Compound & Space group & Case & Theory & Remark & Substitution energy [eV] \\
\hline
monoclinic CdHgSSe & No. 6 & $\mathrm{Au_{Cd}}$ (site 1 of 2), 1 out of 8 & SevenNet-0 (machine-learned potential) & - & 1.31 \\
cubic Mg$_2$VO$_4$ & No. 227 & $\mathrm{Cl_{O}}$, 1 out of 16 & HSE & doubtful: it includes the strain energy of another functional's geometry & 2.63 \\
tetragonal VIr$_6$Rh & No. 123 & $\mathrm{Ta_{V}}$, 1 out of 4 & PET-OMAD-S (machine-learned potential) & - & -0.45 \\
bridgmanite (MgSiO3) & Pnma & W substituting for Mg, 1 in 8 & r²SCAN & - & 8.15 \\
rhombohedral FeRh$_4$Si$_2$ & No. 166 & $\mathrm{Zn_{Fe}}$, 1 out of 4 & HSE & doubtful: it includes the strain energy of another functional's geometry & -0.06 \\
trigonal TaWS$_2$Se$_2$ & No. 156 & $\mathrm{In_{W}}$, 1 out of 4 & vdW-DF-cx & doubtful: it includes the strain energy of another functional's geometry & 3.91 \\
cubic MnNi$_3$S$_4$ & No. 215 & $\mathrm{Sb_{Mn}}$, 1 out of 4 & HSE & doubtful: it includes the strain energy of another functional's geometry & 3.51 \\
trigonal Ni$_2$In$_3$ & No. 164 & $\mathrm{Cu_{In}}$ (11-fold site), 1 out of 18 & MACE-MPA-0 (machine-learned potential) & - & 0.49 \\